We ran r2SCAN on a Zn atom (bonded to 4 O; to 5 O without the defect; 3.86 Å from the defect) at an O vacancy holding one H (charge -1; as H on metal; the missing O was bonded to 3 In and 1 Zn; nearest metals In at 2.0 Å, In at 2.1 Å, Zn at 2.4 Å, Zn at 3.2 Å and Zn at 3.2 Å) in amorphous mixed oxide of indium, gallium and zinc in the atomic proportions 2:1:3 (remark: such values missed their lab check; a learned potential made the glass; it may ionize in a larger cell; metals trap two of the electrons, and in HSE06 such forms are almost never as stable as charge +1; includes a lasting rearrangement of the glass) and found that its electric quadrupole interaction constant C_Q(⁶⁷Zn) is 14.6 MHz and its quadrupolar asymmetry is 0.49.
When a Zn atom (with a share of the trapped electrons; neighbours O at 2.00, 2.06 and 2.12 Å; nearest metal Ga at 2.55 Å; 2.35 Å from the defect) at interstitial H (charge -1; as a hydroxyl; nearest metals Ga at 2.3 Å, Zn at 2.3 Å, Zn at 2.6 Å, Zn at 2.7 Å and Zn at 2.8 Å) in amorphous mixed oxide of indium, gallium and zinc in the atomic proportions 1:3:6 is calculated with HSE06 on r2SCAN geometries (remark: such values missed their lab check; a learned potential made the glass; metals trap two of the electrons, and in HSE06 such forms are almost never as stable as charge +1), the electric quadrupole interaction constant C_Q(⁶⁷Zn) is -22.2 MHz and the quadrupolar asymmetry is 0.43.
When a Zn atom (bonded to 4 O; 3.88 Å from the defect) at an O vacancy (charge +2; the missing O was bonded to 1 Ga and 2 Zn; nearest metals Zn at 1.7 Å, Ga at 2.6 Å, Zn at 3.1 Å, Zn at 3.2 Å and Ga at 3.3 Å) in Ga-Zn-O in the amorphous phase (Ga:Zn at. ratio 1:2) is calculated with HSE06 on r2SCAN geometries (remark: such values missed their lab check; a learned potential made the glass), the electric quadrupole interaction constant C_Q(⁶⁷Zn) is 18.7 MHz.
When a Zn atom (bonded to 4 O; to 5 O without the defect; 3.73 Å from the defect) at interstitial H (charge -1; as H on metal; nearest metals Zn at 1.6 Å, Zn at 1.6 Å, Zn at 2.6 Å, Zn at 2.7 Å and Zn at 2.9 Å) in In-Zn-O in the amorphous phase (In:Zn at. ratio 1:5) is calculated with LAK on r2SCAN geometries (remark: such values missed their lab check; a learned potential made the glass; the structure isn't a minimum in HSE06; usually not the lowest form at this charge; includes a lasting rearrangement of the glass), the electric quadrupole interaction constant C_Q(⁶⁷Zn) is -20.4 MHz.
When a Zn atom (bonded to 4 O at 1.92 to 2.02 Å) (the higher in coupling of 2 such) in In-Zn-O in the amorphous phase (In:Zn at. ratio 1:3) (pristine structure from quench run 6) is calculated with LAK on r2SCAN geometries (remark: such values missed their lab check; a learned potential made the glass; the sign means little, as η is near 1), the electric quadrupole interaction constant C_Q(⁶⁷Zn) is 12.4 MHz.
When a Zn atom (bonded to 4 O; 2.48 Å from the defect) at interstitial H (charge +1; as a hydroxyl; nearest metals Zn at 2.5 Å, Zn at 2.5 Å, Zn at 2.7 Å, Zn at 2.7 Å and In at 2.8 Å) in In-Zn-O in the amorphous phase (In:Zn at. ratio 1:2) is calculated with LAK on r2SCAN geometries (remark: such values missed their lab check; a learned potential made the glass), the electric quadrupole interaction constant C_Q(⁶⁷Zn) is 19.3 MHz.